Calculations on Sc3Ir3SiP2 (No. 189) with phonons alone in PBEsol, at 300 K yield an electron mean free path at 300 K of 4.6 nm.
With r²SCAN, of the electrons alone, at long wavelengths, we obtain for Rb2Pb2Si4O11 (No. 2) a refr. index of 1.700 and an optical birefringence of 0.088.
Calculations on CaTh2Co2 (R-3m) with DFT (r2SCAN) yield an E_compound − E_competing phases of 124 meV/atom.
Calculations on YC4 (No. 63) with DFT (r2SCAN) yield a ΔHf of -0.16 eV atom⁻¹.
With DFT (r2SCAN), we obtain for SrLaPd2H4 (P4/mmm) a ΔHf of -0.61 eV atom⁻¹.
Calculations on MgIBr (No. 156) with rev-vdW-DF2 yield an atomic volume of 30.5 Å3/atom.
Calculations on Li3Zn4TaSe8 (P-4) with DFT (r2SCAN) yield a ΔHf of -0.96 eV atom⁻¹.
With DFT (r2SCAN), we obtain for ThHg (No. 221) a volumetric mass density of 12.85 g/cc, an E_compound − E_competing phases of 49 meV/atom, a cohesive energy of the solid of 3.44 eV atom⁻¹ and a total DOS at the Fermi energy of 0.85 per eV per atom.
With r²SCAN, of the electrons alone, we obtain for HgVO3 (P-1) an optical birefringence of 0.462 and a refr. index of 2.406.
Calculations on NaInO2 (R-3m) (temperature: 300) with Boltzmann equation in PET-MAD (on a structure that the potential relaxed and DFT didn't) yield a phonon mean free path at 50% cumulative lattice thermal conductivity at 300 K (BTE, machine-learning potential) of 27.9 nm.
Calculations on BaMgIn3 (No. 119) with r²SCAN+rVV10 yield a ΔHf of -0.50 eV atom⁻¹.
Calculations on ordered Hf0.5Ti0.5C (No. 166) with PBEsol, Reuss's bound at 300 K yield a PBEsol-calculated K_Reuss at 300 K of 246 GPa.